Simulation summary

1. adsorbed B2H6 on bare Ir(111), coverage 0.98 per nm², reacted: split into B2H3 (on Ir) and 3 × H (on Ir), 4 B-H bonds opened: r2SCAN+rVV10 shortest bond from adsorbate B to surface Ir 2.12 Å, shortest bond from adsorbate H to surface Ir 1.66 Å